Computed values

## bare GaSb(110), etch step *Ga + *SbH2 + HCl(g) → *Ga-Cl + SbH3(g) (HCl turning SbH2 into SbH3; once the site has reacted with 2 HCl), 1.58 nm² cell
r2SCAN+rVV10 results
Ga–Cl distance of the newly created bond at the product geometry: 2.17 angstrom